First-principles data

Compound  Space group  Case  Theory  Result  measured
VNbO₄ (vanadium niobium oxide)  #113  -  r2SCAN meta-GGA  magnetic moment 0.33 μB/atom  -
CrSi  P213  +3% biaxial strain in the (110) plane, other dimensions held  r2SCAN meta-GGA  calculated bandgap 0.00 eV  unstrained CrSi (P213): band gap = 0 eV (metallic, no gap)
MoNiAg2Al6  Amm2  -1% uniaxial strain along [100]  MS-PBEl  calculated bandgap 0.00 eV  -
CsRb₂MnO₄ (cesium rubidium manganese oxide)  #121  at 1.5 GPa  r2SCAN meta-GGA  volume 20.7 Å^3/atom  -